Q: What does HSE06-D3(BJ)//r2SCAN+rVV10 give for NH3 adsorbed on a full inhibitor layer of (dimethylamino)trimethylsilane (bound by SiMe3(NMe2) + H* → SiC3H9* + C2H7N; 2.8 per nm²) on a-SiO2 slab with 4.1 surface OH per nm² (1.45 nm² periodic slab model) (remark: r2SCAN+rVV10 missed its lab check on layers' densities and losses; one patch of a glass that a learned potential made; the slab has a lower form)?
A: The molecular adsorption energy (negative if bound) is -0.33 eV.